[PBEsol on r²SCAN+rVV10 geometries] substrate-free Hf0.5Zr0.5O2 film with a thickness of 6 cation layers, cut parallel to the (100) plane of the polar Pca21 crystal, polar axis c, Hf and Zr in alternate planes, 1×2 cell, bare, doped with 1 Ce for Hf per 51 Å² cell, dopants in the second cation layer at the face with the lower vacuum level before doping (remark: the same calculation in r2SCAN+rVV10 missed its lab check): E_seg of Ce from mid-film, negative = favorable = -0.071 eV per Ce
[PBEsol on r²SCAN+rVV10 geometries] substrate-free ZrO2 film with a thickness of 6 cation layers, cut parallel to the (100) plane of the polar Pca21 crystal, polar axis c, 1×2 cell, bare, doped with 1 Ce for Zr per 51 Å² cell, dopants in the outermost cation layer (remark: the same calculation in r2SCAN+rVV10 missed its lab check; the doped film is only metastable with the dopants in the middle): E_seg of Ce from mid-film, negative = favorable = -0.802 eV per Ce